At the DFT (r2SCAN) level, Fᵢ in cubic scandium(III) oxide (remark: the guest may have taken a host atom's site; this charge state isn't settled) shows a distance from the F atom to its nearest neighbour, Sc (charge +3) of 2.13 Å.